ωB97M(2)//PBE0-D3(BJ) run on gas-phase reaction Pt(CO)3(PMe3) → Pt(CO)3 + PMe3 (remark: not checked against measurements) finished: reaction enthalpy for bond cleavage at 298 K = 120.7 kJ mol⁻¹
scalar-relativistic CCSD(T) run on Mg–As pair (neutral atoms, isolated), energies in the center-of-mass system, collision at zero impact parameter, lowest state found (remark: not checked against measurements) finished: distance of closest approach at 1000 eV = 0.4617 Å, distance of closest approach at 3000 eV = 0.3054 Å